Calculated properties

crystal; space group; theory; remark; energy relative to the composition-weighted average of Ag4AuSnSb2 and Ag4AuSnBi2 in their P-4m2 forms [meV/atom]
orthorhombic Ag8Au2Sn2Bi3Sb; Fmm2; rMS-RPBEl; doubtful: it includes the strain energy of another functional's geometry; 0.262